Calculated properties

Task: estimate the r2SCAN+rVV10 result for MnNbTe₂ [Cmce].
Answer: calculated band gap with SOC 0.00 eV

Q: What does r2SCAN+rVV10 give for Th(SO₄)(TeO₃) [P2₁/c]?
A: The effective hole mass for density of states calculations is 12 m₀, the valence-band effective DOS at 300 K is 1.1e+21 per cm³ and the energy separation between the two highest valence bands is 0.00 eV.

Task: estimate the r2SCAN with spin–orbit coupling result for Rb₂GeBr₂F₄ [I4/mmm].
Answer: VB spin splitting 0.00 meV, valence-band spin-splitting strength αv 0.00 eV Å, conduction-band spin splitting 0.00 meV and SOC-induced spin-splitting parameter α (conduction band) 0.00 eV Å

Q: What does r2SCAN+rVV10 give for Rb2SrPbCl6 [P21/c]?
A: The VBM-referenced center of mass of the occupied Cl 3p partial DOS is -1.48 eV.

Task: estimate the r2SCAN meta-GGA result for K₃Sc(IO₃)₆ [P1̄].
Answer: Sc-site Vzz 2.20 ×10²¹ V/m², η of the EFG at Sc 0.70, abs(CQ) for Sc 11.7 MHz and highest Sc NQR frequency 2.38 MHz

Task: estimate the r2SCAN+rVV10 result for C16H12O5S [P-1].
Answer: effective mass of electrons at an angle of 18° to [111̄] 8.4 m₀ and effective mass of electrons at an angle of 15° to [011] 29 m₀

Q: What does r2SCAN+rVV10 give for K₂TiBr₂Cl₄ [I4/mmm]?
A: The energy separation between the two highest valence bands is 0.00 eV.

Q: What does r2SCAN+rVV10 give for OsSe₂Cl₁₂ [Fdd2]?
A: The mean Bader effective charge QB of Os is 1.54 e, the mean Bader effective charge QB of Se is 1.30 e and the mean Bader effective charge QB of Cl is -0.35 e.